First-principles data

DFT (r2SCAN) gives He bound to the Hf vacancy in hafnium nitride (HfN) in Fm-3m (helium with 6 N in its first coordination shell) a ħω_min of the three He normal modes (frozen host) of 62 meV, a He vibrational energy ħω (middle of three modes, frozen host lattice) of 62 meV and a highest vibrational mode energy ħω of He (host atoms fixed) of 62 meV.
HISS predicts that a Ga vacancy with added 2 H near the interface of Al2O3 on As-terminated In0.5Ga0.5As(001) (5.4 Å below the upper Al2O3/As-terminated In0.5Ga0.5As(001) interface (interface 1), in the In0.5Ga0.5As) (remark: one site in one model; the defect moves or rebonds away from this site; not checked against measurements) has a defect passivation energy with a reservoir of H2 molecules and a mid-gap Fermi level in In0.5Ga0.5As (negative for an exothermic reaction) of -0.77 eV.
RPBE on r²SCAN+rVV10 geometries predicts that a CoAl(001)/PbZr0.5Ti0.5O3(001)/CoAl(001) capacitor (P4mm film, Co-terminated electrodes) under short-circuit boundary conditions (17 cation planes thick, ending in PbO, ordered alloy, CsCl-type CoAl strained to fit the film, abrupt single-domain model) (remark: the same calculation in r2SCAN+rVV10 missed its lab check; sensitive to spin; includes any change in the interface's bonding) has a ΔΦB for electrons (P away from electrode − P toward electrode) of 0.76 eV.
HSE06-D3(BJ)//r²SCAN+rVV10 predicts that the etch step (*Ge)(*GeH)2Ge• + COF2(g) → (*Ge)(*GeH)2GeF + COF(g) (the dangling bond taking F from COF2) on Ge(110) surface with each topmost Ge atom bonded to one H atom (1.36 nm² surface cell) (remark: its k-points omit Γ, so the gap may be too wide) has an E_LUMO − E_vac of the slab (after the step, any gaseous product desorbed) of -2.88 eV.
LAK on r²SCAN geometries predicts that an O atom (bonded to 4 In at 2.10 to 2.59 Å) in non-crystalline In-Ga oxide of metal composition In:Ga = 1:1 (defect-free quenched configuration #5) (remark: such values missed their lab check; a learned potential made the glass) has a ¹⁷O quadrupole coupling constant (C_Q) of 4.26 MHz.
DFT (PBEsol) gives the band of the C-H stretch of CH bonded to two C, Ir and Pt (2 modes per cell) at the reacting site after the step Pt(MeCp)Me3 → C9H15Pt* + H* (Pt(MeCp)Me3 dissociates at a C-H bond of the ring's methyl) on clean (111) surface of iridium (cell area 1.0 nm²) (remark: the product may have lower forms) a mean length of the bonds involved in the stretch of 1.096 Å.
hybrid DFT (HSE06) predicts that La on Ca's site next to La on Ca's site in CaF2 in Fm-3m (in its lowest form at each charge) (remark: the pair may not be bound; not checked against measurements) has a double donor level (+1/+2) above Ev of 7.65 eV, a pressure dependence of the (+2/+1) level above EV, d(ET − EV)/dP of -15 meV/GPa and a pressure coefficient of the energy separation from the (+2/+1) level up to the CBM of 91 meV/GPa.
HSE06 (relaxed in HSE06) predicts that one H substituting for O in amorphous In-Ga-Mg oxide (In:Ga:Mg = 1:1:1) (EF = E_CBM, μ referenced to ½O2 and ½H2) (remark: a learned potential made the glass; not checked against measurements; some of its traps are shallow in r2SCAN, and may ionise in a larger cell) has a root-mean-square deviation of the formation energy from its site average, charge -1 of 0.59 eV.
optB86b-vdW on r²SCAN geometries gives K migration by the vacancy mechanism in V2N in P-31m (on V's site, paired with a vacancy of V) (remark: the same calculation in r2SCAN missed its lab check) an extrinsic diffusion activation energy (fixed vacancy concentration) of 1.72 eV.
DFT (r2SCAN) gives the V_{Ga}-Cd_{Ga} complex in wurtzite gallium nitride (overall spin moment 1 μB when the defect charge is +1, 0 μB when it is 0) (remark: the same atoms are lower as another defect; such values missed their lab check) an emission linewidth at 0 K for electron capture by the +1 charge state of 0.39 eV.
binary-encounter-Bethe (BEB) theory on G0W0 levels//ωB97X-D3(BJ) gives gaseous CoCl2(NH3) (name: amminedichlorocobalt) (remark: not checked against measurements) an electron-impact total ionization cross section (TICS) at 10 eV of 0.00110 Å², an electron-impact total ionization cross section (TICS) at 12 eV of 0.501 Å², an electron-impact total ionization cross section (TICS) at 15 eV of 2.21 Å², an electron-impact total ionization cross section (TICS) at 20 eV of 4.90 Å², an electron-impact total ionization cross section (TICS) at 30 eV of 8.80 Å² and an electron-impact total ionization cross section (TICS) at 50 eV of 12.2 Å².
hybrid DFT (HSE06) predicts that tetragonal (P42/nmc) Hf0.75Zr0.25O2:Ca with Ca at a cation-site fraction of 3.12% and compensating V_O at an O-site fraction of 1.56% (fully relaxed Hf23Zr8CaO63 supercell, one special quasi-random structure) (remark: not checked against measurements) has a computed band-gap energy (counting any defect levels) of 5.84 eV.
hybrid DFT (HSE06) predicts that Cu on Ga's site in zinc-blende GaP in F-43m (charge -1, spin 1/2, about C1 symmetry, nucleus: Cu with 4 P at 2.29 to 2.30 Å, part of the defect and with the most spin) (remark: not checked against measurements; rough, as it's sensitive to the k-mesh) has a ⁶³Cu NQCC (eQV_zz/h) of -58.0 MHz and an asymmetry parameter η of 0.85.
rev-vdW-DF2//r²SCAN+rVV10 predicts that the etch step (*N)SiF3 + Cl(g) → *N• + SiClF3(g) (Cl• breaking the last Si-N back bond, from the Si side; once the site has reacted with 2 HF) on β-Si3N4(0001) (θ_F = 6.0 nm⁻², θ_NH = 6.0 nm⁻²) (1.50 nm² surface cell) (remark: r2SCAN+rVV10 missed its lab check on barriers; semilocal DFT tends to lower or remove radicals' barriers) has a ΔE‡ relative to the adsorbed state of 0.57 eV and an ETS − E_products(ads) of 0.38 eV.
HSE06-D3(BJ)//r²SCAN+rVV10 with a ωB97M-V cluster correction predicts that the etch step (*O)3SiF + HCl(g) + NH3(g) → (*O)2SiClF + *OH + NH3(g) (HCl breaking the Si-O back bond, with NH3 as the proton's relay) on amorphous SiO2 with 4.1 OH per nm² (at the Si that starts bonded to F at 1.58, O at 1.60, O at 1.61 and O at 1.63 Å, whose 1.63 Å bond breaks, 1.45 nm² cell) (remark: r2SCAN+rVV10 missed its lab check on barriers; a higher saddle may lie on the way; one patch of a glass that a learned potential made; one site of one small amorphous model; the reference surface relaxed to a lower form; the saddle covers only a later part of the step; the saddle covers only part of the step; the surface is metastable, as it has a lower form) has a transition-state energy relative to the adsorbed products of 1.51 eV.
LAK on r²SCAN geometries gives an In atom (bonded to 6 O at 2.10 to 2.27 Å) in non-crystalline In-Zn oxide of metal composition In:Zn = 1:1 (defect-free quenched configuration #5) (remark: such values missed their lab check, which had only other elements; a learned potential made the glass) a QCC C_Q for In-115 of -117 MHz.